## V3Ru2Au2 (space group I4/mmm)
r2SCAN results
volume per atom: 14.8 Å³/atom

## Nd₃Ni₄As₄ (space group Immm)
r2SCAN results
volume per atom: 18.1 Å³/atom

## Rh7PdZn6Te (space group Pmm2), (001) surface
the study of a molecule's splitting in DFT (r²SCAN, on a path from the gas that only a learned potential relaxed) results
remark: on the first side of (001)
energy barrier for dissociating gaseous H₂ on the surface (r²SCAN): 0 eV

## CsAlSi₃As₄ (space group P2)
the study of doping limits (r²SCAN, against HSE06's band edges) results
p-type doping limit relative to the valence band maximum: 1.04 eV
n-type Fermi-level pinning position below the conduction band edge: 0.33 eV
min(n-type doping limit below CBM, p-type doping limit above VBM): 0.33 eV

## LiGdMg₂(BF₄)₈ (space group C2/m)
HSE06 results
calculated bandgap: 8.37 eV

## Y6Fe13Sn (space group I4/mcm)
r2SCAN results
calculated bandgap: 0.00 eV

## Hg₈Cd₇PtO₁₆ (space group P2₁/c)
HSE06 results
volume per atom: 16.5 Å³/atom

## Cu₃Cd₂In₃Si₄S₁₆ (space group P4̄)
r2SCAN results
r2SCAN high-frequency relative permittivity: 5.85

## Mg₃Pt₄Au₂Ga₂Bi (space group I4/mmm)
r2SCAN results
crystallographic density Dx: 12.85 g cm⁻³
cohesive energy per atom: 4.14 eV atom⁻¹
DOS at the Fermi level: 0.33 per eV per atom

## CaNi₄Ge₂ (space group I4/mcm)
r2SCAN results
bulk modulus B0: 141 GPa

## CsCuP₂S₆ (space group I4/mcm)
r2SCAN results
crystallographic density Dx: 2.60 g cm⁻³
decomposition energy (negative if stable): 70 meV atom⁻¹
cohesive energy per atom: 3.41 eV atom⁻¹

## NaCoMnO4 (space group Pmmn)
r2SCAN results
largest local moment: 2.53 Bohr magnetons
magnetisation μ0M: 0.00 T
E(lowest non-FM order) − E(FM): -6 meV per magnetic atom

## RaZrTi₅O₃N₅ (space group I4/mmm)
r2SCAN results
net spin moment: 0.00 μ_B/atom

## Pd₅InAl₂ (space group Pbam)
RPBE results
E_ads(H) from RPBE: -0.37 eV

## PtSbTe(100) (space group P2₁3)
RPBE results
E_ads(C) from RPBE: 4.54 eV
adsorption energy of CH₃ calculated with the RPBE functional: 1.02 eV
RPBE-calculated ΔE_ads(C) − ΔE_ads(CH₃): 3.52 eV

## Dy₅Lu₃Ir₂Ga₂ (space group F4̄3m)
r2SCAN results
volume per atom: 24.3 Å³/atom

## YNi₄Zn (space group F4̄3m)
r2SCAN results
net spin moment: 0.00 μ_B/atom

## Ag₂BeSiS₄(100) (space group I4̄)
r2SCAN results
surface energy γ: 0.61 J/m2

## Fe₆CoSb₄ (space group P4/mmm)
r2SCAN results
heat of formation: 0.18 eV atom⁻¹

## Ru₃OsGeSi₃(201) (space group P2₁)
r2SCAN results
surface energy γ: 2.20 J/m2

## chalcopyrite CuBSe2 (space group I-42d)
HSE06 results
calculated smallest direct gap: 2.38 eV
calculated SOC-corrected band gap: 2.34 eV
crystallographic density Dx: 5.68 g cm⁻³
decomposition energy (negative if stable): -8 meV atom⁻¹

## Ca₄CdO₅ (space group I4/m)
r²SCAN+rVV10 results
volume per atom: 13.4 Å³/atom

## Sr4Cu(AsO4)3 (space group I-42d)
HSE06 results
calculated bandgap: 3.30 eV

## Zn2FeRu(P2O7)2 (space group P-1)
r²SCAN+D4 results
net spin moment: 0.00 μ_B/atom